DFT results

Q: What does TASK give for O vacancy near the amorphous La$_2$O$_3$/amorphous HfO$_2$ interface (4.1 Å from interface 2 in a-HfO$_2$, coordinated by 3 Hf) (remark: one site in one model; a metastable level in HSE06; the glass itself may hold the carrier; the same calculation in HSE06 missed its lab check)?
A: The transition level above valence band of amorphous La2O3 (0/-1) is 3.89 eV.

Q: What does hybrid DFT (HSE06) give for O vacancy near the amorphous La$_2$O$_3$/amorphous SiO$_2$ interface (1.8 Å from interface 1 in a-La$_2$O$_3$, coordinated by 4 La) (remark: one site in one model; a metastable level; the glass itself may hold the carrier; a nearby site is lower; a lower state of another sort isn't counted; this method missed its lab check)?
A: The transition level above valence band of amorphous La2O3 (+1/0) is 4.18 eV, the transition level below conduction band of amorphous La2O3 (+1/0) is 0.55 eV, the transition level above valence band of amorphous SiO2 (+1/0) is 6.26 eV and the transition level below conduction band of amorphous SiO2 (+1/0) is 1.21 eV.